First-principles data

Co2NiRu5 (I4/mmm) by PBEsol => energy of mixing from CoNi3 and CoRu3 in the P4/mmm structure 42.78 meV/atom, Poisson's ratio (Hill average) 0.274, longitudinal speed of sound in a polycrystal 6.681 km/s, transverse speed of sound in a polycrystal 3.730 km/s, elastic Debye temperature 536.7 K